{"formula": "ZrTiTe4", "sg": "P-3m1", "xc": "r2SCAN+D4", "K0 [GPa]": 26}